Formula; Symmetry; System; Method; Result
TaC; Fm3̄m, No. 225; added Pd atom, on a C site, having kicked out the C atom; DFT (r2SCAN); "Bader charge on Pd -0.95 e; atomic magnetic moment of palladium 0 μ_B; Ω_rel 22.1 Å3; closest Pd-C contact 2.04 angstrom; closest Pd-Ta contact 2.47 angstrom"
NiSi; Pnma; added Pd atom, having taken the site of one Ni, which it pushed off; DFT (r2SCAN); "Bader charge on Pd -0.70 e; atomic magnetic moment of palladium 0 μ_B; Ω_rel 18.7 Å3; closest Pd-Si contact 2.34 angstrom; closest Pd-Ni contact 2.54 angstrom"